Simulation summary

r2SCAN run on Ga4P2AsSb [R3m] finished: volume = 22.9 Å³ per atom